DFT results

HSE06 run on scandium yttrium oxide (ScYO3) [P2_1/m] finished: calculated band gap = 4.86 eV; vs experimental value: ScYO3 (phase not stated): band gap 5.8 eV (film, co-sputtered on Ge)
HSE06 run on LaPt2Al3 [P6/mmm] finished: calculated band gap = 0.00 eV
HSE06+D3 run on ZrS3 [P21/m] finished: calculated band gap = 1.98 eV; vs experimental value: optical gap 2.17 eV (monoclinic, single crystal, optical transmission)
TM run on PtTeO4 [I-4] finished: calculated band gap = 0.31 eV
HISS run on strontium vanadium tungsten oxide (Sr2VWO6) [Fm-3m] (remark: not the ground state; doubtful: the cell isn't fully relaxed) finished: calculated band gap = 0.78 eV
HSE12s run on silver zinc aluminum silicide (Ag2Zn4AlSi) [P-6m2] finished: calculated band gap = 0.00 eV
HSE06 run on Al2NP [Pmn21], -1% biaxial strain in the (001) plane finished: calculated band gap = 1.10 eV
HSE06+D3(BJ) run on BiSb3S4TeSe [Cm] finished: calculated band gap = 0.75 eV
PBEsol run on Ru3HgSiGe [I4/mmm] finished: calculated band gap = 0.00 eV
AM05 run on ordered ZnIn0.5Al1.5O4 [R-3m] finished: calculated band gap = 2.87 eV
HSE06 run on w-aluminum nitride, shear strain of +1.5% between the [0001] and [1-100] directions finished: calculated band gap = 5.63 eV; vs experimental value: unstrained AlN (wurtzite, P63mc): band gap 6.2 eV (300 K, direct)
HSE06 run on pyrite-type palladium diarsenide finished: calculated band gap = 0.00 eV
optB88-vdW run on La2Y2PSbBi2 [P2/m], -2.4% biaxial strain in the (100) plane finished: calculated band gap = 0.00 eV
evGW0@PBEsol run on calcium magnesium selenide (CaMg3Se4) [Cm] finished: calculated band gap = 4.08 eV
DD-r2SCANH run on indium bismuth vanadium oxide (InBiV2O8) [I-4m2] finished: calculated band gap = 3.95 eV
DD-RSH-CAM run on spinel magnesium orthosilicate, uniaxial strain ∥ [111]: +1.5% finished: calculated band gap = 9.02 eV; vs experimental value: unstrained Mg2SiO4 (forsterite, Pnma): band gap 8.8 eV (298 K, approximate value)
r²SCAN run on cesium lutetium oxide (CsLuO2) [R-3m], with the lattice vectors of CsLaO2 finished: calculated band gap = 2.77 eV
TPSS run on Ti-Ru-Cu compound Ti3Ru2Cu [P4/mmm] finished: calculated band gap = 0.00 eV
HISS run on Sn7Se5Te2 [R-3m] finished: calculated band gap = 0.00 eV
HSE06 run on Cs4Sr4P2BiAs [I4mm] finished: calculated band gap = 1.61 eV
r²SCAN run on potassium platinum arsenide (K2PtAs2) [Cmcm], with the lattice vectors of K2PtP2 finished: calculated band gap = 0.30 eV
HSE06 run on Tl2SBr6 [Fm-3m] finished: calculated band gap = 2.23 eV
optB88-vdW run on Zr2Sn [P63/mmc] finished: calculated band gap = 0.00 eV
HSEsol run on SnGeSi [P-3m1], (0001)-plane biaxial strain: +4.5% finished: calculated band gap = 0.00 eV